Computed values

tetragonal NbCu2AgTe4 (P-42m, no. 111) | HSE06 with spin-orbit coupling | excess of the least direct gap over the band gap by HSE06 with spin-orbit coupling: 0.62 eV | narrowing of HSE06's band gap by spin-orbit coupling: 0.11 eV
rhombohedral BiNaTeSe (R3m, no. 160) | HSE06 with spin-orbit coupling | excess of the least direct gap over the band gap by HSE06 with spin-orbit coupling: 0.10 eV | narrowing of HSE06's band gap by spin-orbit coupling: 0.80 eV
KNa5As2 (Immm) | HSE06 with spin-orbit coupling | excess of the least direct gap over the band gap by HSE06 with spin-orbit coupling: 0.00 eV | narrowing of HSE06's band gap by spin-orbit coupling: 0.04 eV
rhombohedral BiCsTe2 (R-3m, no. 166) | HSE06 with spin-orbit coupling | excess of the least direct gap over the band gap by HSE06 with spin-orbit coupling: 0.14 eV | narrowing of HSE06's band gap by spin-orbit coupling: 0.81 eV
rhombohedral Al6GaSb7 (R3, no. 146) | HSE06 with spin-orbit coupling | excess of the least direct gap over the band gap by HSE06 with spin-orbit coupling: 0.38 eV | narrowing of HSE06's band gap by spin-orbit coupling: 0.23 eV
In2IBr (Amm2) | HSE06 with spin-orbit coupling | excess of the least direct gap over the band gap by HSE06 with spin-orbit coupling: 0.28 eV | narrowing of HSE06's band gap by spin-orbit coupling: 0.10 eV
tetragonal AlGaCu2Te4 (I-4, no. 82) | HSE06 with spin-orbit coupling | excess of the least direct gap over the band gap by HSE06 with spin-orbit coupling: 0.11 eV | narrowing of HSE06's band gap by spin-orbit coupling: 0.23 eV
AgCu4I5 (I-4) | HSE06 with spin-orbit coupling | excess of the least direct gap over the band gap by HSE06 with spin-orbit coupling: 0.00 eV | narrowing of HSE06's band gap by spin-orbit coupling: 0.23 eV
tetragonal InLi3Sb2 (I-42d, no. 122) | HSE06 with spin-orbit coupling | excess of the least direct gap over the band gap by HSE06 with spin-orbit coupling: 0.13 eV | narrowing of HSE06's band gap by spin-orbit coupling: 0.22 eV
trigonal ordered Na1.5Li1.5Sb (P-3m1, no. 164) | HSE06 with spin-orbit coupling | excess of the least direct gap over the band gap by HSE06 with spin-orbit coupling: 0.09 eV | narrowing of HSE06's band gap by spin-orbit coupling: 0.20 eV
wurtzite AlSb (P63mc, no. 186) | HSE06 with spin-orbit coupling | excess of the least direct gap over the band gap by HSE06 with spin-orbit coupling: 0.00 eV | narrowing of HSE06's band gap by spin-orbit coupling: 0.24 eV
monoclinic AlZnHgCuTe4 (Pc, no. 7) | HSE06 with spin-orbit coupling | excess of the least direct gap over the band gap by HSE06 with spin-orbit coupling: 0.00 eV | narrowing of HSE06's band gap by spin-orbit coupling: 0.25 eV